First-principles data

Within DFT (r2SCAN), ZrSb (Cmcm) is found to have a volume of 23.8 Å³/atom.
Hf2Cu2SnSiAsP (I212121) was studied in DFT (r2SCAN), where its volume equals 16.5 Å³/atom.